{"formula": "amorphous In-Ga-Zn oxide (In:Ga:Zn = 10:1:1)", "case": "Zn atom (neighbours O at 1.89, 1.98, 1.99 and 1.99 Å; nearest metal In at 3.03 Å), defect-free, quenched sample 7", "xc": "DFT-r2SCAN", "remark": "not checked against measurements; a learned potential made the glass", "Zn 1s binding energy shift without final-state effects, relative to the Zn average in the defect-free film [eV]": 0.34}
{"formula": "amorphous ternary oxide containing indium and zinc in a mole ratio of 1 to 5", "case": "Zn atom (neighbours O at 1.93, 1.94, 1.96 and 2.08 Å; nearest metal Zn at 2.67 Å; 3.89 Å from the defect) at interstitial H (charge +1; as a hydroxyl; nearest metals Zn at 2.4 Å, Zn at 2.5 Å, Zn at 2.5 Å, Zn at 2.6 Å and Zn at 2.6 Å)", "xc": "DFT-r2SCAN", "remark": "not checked against measurements; a learned potential made the glass; includes a lasting rearrangement of the glass; without the cell's charged background, about 0.2 eV higher per unit of positive charge; with the core hole its sign may differ", "Zn 1s binding energy shift without final-state effects, relative to the Zn average in the defect-free film [eV]": -0.10, "initial-state ΔBE(Zn 1s) vs. the same atom without the defect [eV]": 0.22}